clean copper (111) surface, inhibitor layer of bis(dimethylamino)dimethylsilane (bound by SiMe2(NMe2)2 → SiC6H17N2* + ½ H2), 1.48 nm² periodic slab model; optB88-vdW//r2SCAN+rVV10 (remark: r2SCAN+rVV10 missed its lab check on layers' densities and losses; the full layer is unfavourable at 200 °C and 100 Pa; this layer may not form); reaction energy per added molecule (from 1.3 to 2 per nm²) 0.14 eV; reaction energy per added molecule (from 2 to 2.7 per nm²) -0.50 eV
clean tungsten (110) surface, inhibitor layer of butylphosphonic acid (bound by BuPO3H2 → PC4H10O3* + ½ H2), 1.48 nm² periodic slab model; r2SCAN+rVV10 (remark: this method missed its lab check on layers' densities and losses); reaction energy per added molecule (from 4 to 4.7 per nm²) -2.67 eV
SiOCH model surface of methylated a-SiO2 (2.8 Si-CH3/nm², 1.4 OH/nm²), inhibitor layer of dichlorodimethylsilane (bound by SiMe2Cl2 + H* → SiC2H6Cl* + HCl), 1.45 nm² periodic slab model; ωB97M-V//r2SCAN+rVV10 (remark: r2SCAN+rVV10 missed its lab check on layers' densities and losses; another form might fill its gaps; one patch of a glass that a learned potential made; the slab may have a lower form; this layer may not form); reaction energy per added molecule (from 0 to 0.7 per nm²) -0.48 eV; reaction energy per added molecule (from 0.7 to 1.4 per nm²) 0.65 eV
bare Ru(0001), inhibitor layer of FC6H4NH2 (bound by FC6H4NH2 → C6H5NF* + ½ H2), 1.57 nm² cell; rev-vdW-DF2//r2SCAN+rVV10 (remark: r2SCAN+rVV10 missed its lab check on layers' densities and losses); reaction energy per added molecule (from 0 to 0.6 per nm²) -2.26 eV; reaction energy per added molecule (from 0.6 to 1.3 per nm²) -2.21 eV; reaction energy per added molecule (from 1.3 to 1.9 per nm²) -2.09 eV; reaction energy per added molecule (from 1.9 to 2.5 per nm²) -0.76 eV; reaction energy per added molecule (from 2.5 to 3.2 per nm²) -0.37 eV
amorphous HfO2 with 6.7 OH per nm², inhibitor layer of hexanethiol (bound by HexSH + OH* → C6H13S* + H2O), 1.19 nm² cell; HSE06-D3(BJ)//r2SCAN+rVV10 (remark: r2SCAN+rVV10 missed its lab check on layers' densities and losses; one patch of a glass that a learned potential made; the full layer is unfavourable at 200 °C and 100 Pa); reaction energy per added molecule (from 3.3 to 4.2 per nm²) -0.14 eV; reaction energy per added molecule (from 4.2 to 5 per nm²) 0.37 eV
bare Mo(110), ordered monolayer of the carboxylic acid C7H6O2 (R-COOH → RCOO* + ½ H2, R = phenyl); optB88-vdW on rev-vdW-DF2 geometries (remark: not checked against measurements; a small difference, which magnifies errors; at one density or more, a carboxylate has bent over, and binds through its carbon too); reaction energy per added molecule (on going from 3.58 to 4.09 per nm², negative if favourable) -2.6 eV; reaction energy per added molecule (on going from 4.09 to 4.77 per nm², negative if favourable) -2.7 eV
amorphous Al2O3 with 7.2 OH per nm², inhibitor layer of FC6H4NH2 (bound by FC6H4NH2 + OH* → C6H5NF* + H2O), 1.11 nm² cell; ωB97M-V//r2SCAN+rVV10 (remark: r2SCAN+rVV10 missed its lab check on layers' densities and losses; one patch of a glass that a learned potential made; the full layer is unfavourable at 200 °C and 100 Pa; the slab has a lower form); reaction energy per added molecule (from 2.7 to 3.6 per nm²) 0.15 eV; reaction energy per added molecule (from 3.6 to 4.5 per nm²) 0.42 eV
model native oxide of W: a-WO3, 4.1 OH nm⁻², inhibitor layer of acetylacetone (enol) (bound by Hacac → C5H7O2* + H*), 1.46 nm² periodic slab model; optB88-vdW//r2SCAN+rVV10 (remark: r2SCAN+rVV10 missed its lab check on layers' densities and losses; one more molecule would fit; one patch of a glass that a learned potential made; this layer may not form); reaction energy per added molecule (from 0 to 0.7 per nm²) -1.35 eV; reaction energy per added molecule (from 0.7 to 1.4 per nm²) -0.25 eV